Relaxed structures from a DFT study of Se on S's site in free-standing monolayer SnS (puckered)

They can include metastable forms and reference structures, such as a clean host or a free molecule. Learned potentials proposed many of the starting structures, and made any amorphous part.

A slab (S49SeSn50), relaxed in rev-vdW-DF2:
100
Lattice="20.2639 0 0 0 21.2164 0 0 0 19" pbc="T T F"
Sn 8.103 0.047 8.011
Sn 12.16 0.048 8.011
Sn 4.052 4.286 8.014
Sn 8.105 4.289 8.001
Sn 12.158 4.289 8.001
Sn 16.212 4.287 8.014
Sn 0 8.527 8.002
Sn 4.05 8.529 7.995
Sn 8.106 8.533 7.976
Sn 12.158 8.533 7.976
Sn 16.213 8.528 7.995
Sn 0 12.779 8
Sn 4.049 12.776 7.991
Sn 8.104 12.772 7.974
Sn 12.159 12.772 7.974
Sn 16.214 12.775 7.991
Sn 0 17.032 8.035
Sn 4.057 17.017 8.005
Sn 8.106 17.018 7.995
Sn 12.158 17.019 7.995
Sn 16.206 17.018 8.005
Sn 0.001 0.036 8.084
Sn 4.05 0.055 8.05
Sn 16.214 0.056 8.051
Sn 0 4.282 8.059
S 2.032 2.494 8.45
S 6.081 2.495 8.402
S 10.132 2.494 8.387
S 14.183 2.496 8.402
S 2.024 6.733 8.393
S 6.079 6.739 8.373
S 10.132 6.741 8.366
S 14.184 6.739 8.374
S 18.24 6.733 8.394
S 2.023 10.982 8.377
S 6.073 10.982 8.362
S 10.132 10.976 8.354
S 14.191 10.982 8.362
S 18.24 10.982 8.377
S 2.024 15.231 8.392
S 6.087 15.217 8.369
S 10.132 15.224 8.365
S 14.178 15.217 8.369
S 18.24 15.231 8.392
S 2.038 19.459 8.432
S 6.078 19.469 8.399
S 10.132 19.469 8.387
S 14.186 19.471 8.399
S 18.227 19.459 8.433
S 18.232 2.494 8.45
S 8.105 8.867 10.543
S 12.158 8.867 10.542
S 8.111 13.091 10.542
S 12.153 13.091 10.542
S 4.076 0.38 10.62
S 8.113 0.372 10.581
S 12.151 0.372 10.581
S 16.188 0.381 10.621
S 0 4.63 10.622
S 4.069 4.642 10.577
S 8.113 4.629 10.566
S 12.151 4.629 10.566
S 16.195 4.642 10.578
S 0 8.862 10.57
S 4.056 8.866 10.561
S 16.208 8.866 10.561
S 0 13.1 10.57
S 4.056 13.098 10.56
S 16.208 13.098 10.56
S 0 17.336 10.611
S 4.085 17.312 10.574
S 8.113 17.335 10.565
S 12.152 17.335 10.565
S 16.179 17.313 10.574
Se 0.001 0.339 10.784
Sn 6.097 6.435 10.945
Sn 10.132 6.428 10.939
Sn 14.167 6.435 10.945
Sn 2.029 10.658 10.945
Sn 6.084 10.662 10.933
Sn 10.132 10.665 10.925
Sn 14.18 10.662 10.933
Sn 18.235 10.658 10.946
Sn 6.083 14.894 10.939
Sn 10.132 14.885 10.933
Sn 14.181 14.894 10.939
Sn 2.115 2.239 11.025
Sn 6.103 2.172 10.972
Sn 10.131 2.174 10.956
Sn 14.161 2.173 10.972
Sn 18.15 2.238 11.026
Sn 2.031 6.432 10.965
Sn 18.233 6.432 10.965
Sn 2.031 14.889 10.958
Sn 18.233 14.888 10.957
Sn 2.049 19.105 10.998
Sn 6.091 19.126 10.963
Sn 10.132 19.133 10.953
Sn 14.173 19.127 10.963
Sn 18.214 19.105 10.998

A slab (S49SeSn50, charge -2), relaxed in rev-vdW-DF2:
100
Lattice="20.2639 0 0 0 21.2164 0 0 0 19" pbc="T T F"
Sn 4.092 12.765 7.731
Sn 8.138 12.768 7.701
Sn 12.107 12.77 7.702
Sn 16.156 12.768 7.732
Sn 4.083 8.503 7.834
Sn 16.162 8.505 7.833
Sn 20.257 12.784 7.753
Sn 4.079 17.029 7.803
Sn 8.11 17.049 7.792
Sn 16.171 17.034 7.81
Sn 12.134 17.051 7.794
Sn 8.104 8.466 7.865
Sn 12.142 8.465 7.865
Sn 20.255 8.525 7.86
Sn 20.258 17.045 7.879
Sn 8.08 0.103 8.028
Sn 12.161 0.104 8.029
Sn 4.021 0.046 8.116
Sn 16.226 0.048 8.12
Sn 20.255 4.243 8.072
Sn 8.042 4.264 8.09
Sn 12.201 4.264 8.09
S 10.125 10.906 8.098
S 2.032 10.996 8.127
S 6.095 10.95 8.11
S 14.152 10.954 8.11
S 18.215 10.996 8.126
S 2.037 15.22 8.139
S 6.111 15.203 8.092
S 10.123 15.186 8.073
S 14.138 15.209 8.093
S 18.212 15.223 8.141
Sn 20.261 0.004 8.159
Sn 3.941 4.237 8.171
Sn 16.306 4.234 8.174
S 10.124 6.636 8.298
S 6.05 6.668 8.314
S 14.198 6.666 8.312
S 2.03 6.783 8.329
S 18.214 6.786 8.328
S 6.082 19.455 8.27
S 10.122 19.532 8.286
S 14.163 19.457 8.268
S 10.122 2.477 8.427
S 2.029 19.383 8.389
S 18.225 19.389 8.389
S 5.983 2.466 8.493
S 14.263 2.465 8.495
S 1.896 2.479 8.738
S 18.355 2.473 8.74
S 8.124 13.08 10.248
S 12.123 13.084 10.248
S 4.084 13.096 10.281
S 16.163 13.099 10.283
S 20.255 13.099 10.312
S 8.131 17.269 10.345
S 12.111 17.269 10.346
S 4.072 8.946 10.372
S 8.109 8.886 10.394
S 12.139 8.886 10.394
S 16.173 8.948 10.372
S 20.255 8.983 10.398
S 4.124 17.206 10.363
S 16.127 17.213 10.371
S 20.256 17.17 10.459
S 8.07 0.342 10.605
S 12.173 0.343 10.606
S 8.079 4.631 10.634
S 12.167 4.63 10.634
S 20.251 4.928 10.589
S 16.168 0.147 10.676
S 4.073 0.15 10.672
S 3.993 4.708 10.696
S 16.254 4.708 10.698
Sn 6.109 10.735 10.691
Sn 10.124 10.709 10.686
Sn 14.137 10.737 10.691
Sn 2.041 10.768 10.703
Sn 18.205 10.769 10.702
Sn 2.033 14.906 10.701
Sn 6.098 14.916 10.669
Sn 10.122 14.925 10.654
Sn 14.148 14.92 10.668
Sn 18.216 14.907 10.703
Sn 10.12 19.035 10.821
Sn 5.996 19.154 10.84
Sn 14.248 19.158 10.839
Sn 10.122 6.424 10.882
Sn 6.037 6.463 10.901
Sn 14.209 6.464 10.899
Sn 2.043 6.646 10.917
Sn 18.201 6.647 10.916
Sn 18.211 19.011 10.948
Se 0 21.16 10.873
Sn 5.935 2.049 11.038
Sn 10.121 2.127 10.973
Sn 14.308 2.05 11.04
Sn 2.036 19.001 10.95
Sn 1.57 2.344 11.296
Sn 18.691 2.354 11.299
